Rh₂In₂Ga (P4/mbm) by r2SCAN => unscreened plasma energy of the conduction electrons 4.38 eV, minimum unscreened plasma energy over polarizations 3.72 eV, energy of the lowest-lying plasmon 13.14 eV, solar absorptance of an opaque sample 49 %, VLT (10 nm film) 32 %, width of the hyperbolic frequency range 0.00 eV
YbMgTl₂ (Fm-3m) by r2SCAN => unscreened plasma energy of the conduction electrons 4.46 eV, energy of the lowest-lying plasmon 10.95 eV, plasmonic figure of merit −ε′/ε″ at 633 nm 1.8, solar absorptance of an opaque sample 22 %, VLT (10 nm film) 35 %, average interband ε₂ between 800 and 2500 nm 76
La₃GaN (Imma) by r2SCAN+rVV10 => unscreened plasma energy of the conduction electrons 3.28 eV, energy of the lowest-lying plasmon 11.34 eV, plasmonic figure of merit −ε′/ε″ at 633 nm 0.22, solar absorptance of an opaque sample 45 %, VLT (10 nm film) 29 %, width of the hyperbolic frequency range 0.00 eV
BaLaAg₂Sb₂ (P-3m1) by r2SCAN+rVV10 => unscreened plasma energy of the conduction electrons 2.36 eV, minimum unscreened plasma energy over polarizations 0.89 eV, energy of the lowest-lying plasmon 11.58 eV, solar absorptance of an opaque sample 59 %, VLT (10 nm film) 25 %, width of the hyperbolic frequency range 0.19 eV
LaAu₂Bi (P6₃/mmc) by r2SCAN+rVV10 => unscreened plasma energy of the conduction electrons 3.42 eV, minimum unscreened plasma energy over polarizations 3.16 eV, energy of the lowest-lying plasmon 10.96 eV, plasmonic figure of merit −ε′/ε″ at 633 nm 0.22, solar absorptance of an opaque sample 44 %, VLT (10 nm film) 29 %
Rh4Zn3In (R-3m) by r2SCAN => unscreened plasma energy of the conduction electrons 6.17 eV, energy of the lowest-lying plasmon 18.46 eV, solar absorptance of an opaque sample 39 %, VLT (10 nm film) 26 %, width of the hyperbolic frequency range 0.00 eV, average interband ε₂ between 800 and 2500 nm 15
Ca8Rh3Au2 (Cmmm) by r2SCAN => unscreened plasma energy of the conduction electrons 1.99 eV, minimum unscreened plasma energy over polarizations 1.80 eV, energy of the lowest-lying plasmon 8.50 eV, plasmonic figure of merit −ε′/ε″ at 633 nm 0.61, solar absorptance of an opaque sample 40 %, VLT (10 nm film) 38 %
ScRh6SiP3 (P-6) by r2SCAN => unscreened plasma energy of the conduction electrons 2.26 eV, minimum unscreened plasma energy over polarizations 2.02 eV, energy of the lowest-lying plasmon 21.90 eV, solar absorptance of an opaque sample 48 %, VLT (10 nm film) 21 %, width of the hyperbolic frequency range 0.00 eV